When C8H28F6N2O4V2 [P-1, #2] (under 2 GPa) is calculated with DD-r2SCANH, the calculated band gap is 8.07 eV.